| crystal | case | method | remark | intrinsic activation energy of the surface step, from the adsorbed reactant [eV] |
|---|---|---|---|---|
| Al(CH₃)₃_ads → Al(CH₃)₂_ads + CH₃_ads on the Rh(211) slab (areal density of preadsorbed CH₃ = 7.5 nm⁻²) | 1.07 nm² surface supercell | rev-vdW-DF2 | this method missed its lab check on clean surfaces' barriers; an adsorbed state may be short-lived; it may split as it lands; the layer rearranges into a higher form than its reference, and a lower one may exist | 0.97 |
| dissociation step *Ru(CO)₅ → *Ru(CO)₄ + *CO on O/Ru(0001) with 5.0 O atoms per nm² already on the surface | 1.59 nm² surface supercell | optB88-vdW//rev-vdW-DF2 | the same calculation in rev-vdW-DF2 missed its lab check on clean surfaces' barriers; a ligand is bound by another atom than usual; an adsorbed state may be short-lived | 0.00 |
| the reaction Si2H6* → SiH3SiH2* + H* on Mo(321) precovered with 6.3 I per nm² | 1.11 nm² cell | rev-vdW-DF2 | this method missed its lab check on clean surfaces' barriers; the layer rearranges into a higher form than its reference, and a lower one may exist; an adsorbate has partly split; an adsorbed state may be short-lived; it may split as it lands; the saddle is mainly another motion than the bond's breaking | 0.15 |
| elementary step CHC(O)CO* + * → CHCO* + CO* on Ir(100) | - | r2SCAN+rVV10//rev-vdW-DF2 | the same calculation in rev-vdW-DF2 missed its lab check | 0.05 |